Formula; Space group; System; Functional; Remark; C 1s BE shift referenced to the carbon-on-silicon defect with charge 0 [eV]
α-quartz silicon(IV) oxide; P3221; C_Si–Zr_Si, charge 0, atom: C with 4 O at 1.36 to 1.41 Å, part of the defect; PBEsol ΔSCF on r2SCAN geometries; such values missed their lab check; -0.55